Compound	Space group	System	Method	Result
ZnSiN$_2$	R3m, rhombohedral	(11-20)-oriented surface, t$_{film}$ = 4.6 Å	PBE	E$_{vac}$ − E$_{VBM}$ 5.5 eV
In3PAs2	Pmm2	S substituting for P, 1 in 4	r2SCAN	a-axis lattice constant 4.282 angstrom; b 12.94 angstrom; length of lattice vector c 6.049 angstrom; average nearest-neighbor distance at the 4-coordinate dopant site 2.661 angstrom; lattice volume change on a per-atom basis 1.478 %